{"compound": "SrBr2", "space_group": "P4/n", "method": "HSE06", "calculated energy gap [eV]": 5.57}
{"compound": "Sr₂CmSbO₆", "space_group": "P2₁/c", "method": "HSE06", "calculated energy gap [eV]": 4.30}
{"compound": "Nb₃Ta₆Te₂S₃", "space_group": "P2₁/m", "method": "HSE06", "calculated energy gap [eV]": 0.00}
{"compound": "PdVNb", "space_group": "P1̄", "method": "r2SCAN", "calculated energy gap [eV]": 0.00}
{"compound": "ErHo₅N₆", "space_group": "C2/m", "method": "HSE06", "remark": "4f levels left out", "calculated energy gap [eV]": 0.90}
{"compound": "C₁₇H₁₈O₄", "space_group": "Cc", "method": "HSE06", "calculated energy gap [eV]": 3.38}
{"compound": "Mo₅V₂", "space_group": "C2/m", "method": "r2SCAN", "calculated energy gap [eV]": 0.00}
{"compound": "ZrNiPdSn", "space_group": "F-43m", "method": "HSE06", "calculated energy gap [eV]": 0.00}
{"compound": "InSBr", "space_group": "P2₁/c", "method": "HSE06", "calculated energy gap [eV]": 3.22}
{"compound": "MgAgKCl₆", "space_group": "C2", "method": "HSE06", "calculated energy gap [eV]": 1.23}
{"compound": "Cu₇AgF₁₂", "space_group": "Im3̄", "method": "HSE06", "calculated energy gap [eV]": 0.00}
{"compound": "AgBiSn2Se4", "space_group": "P2/m", "method": "HSE06", "calculated energy gap [eV]": 0.00}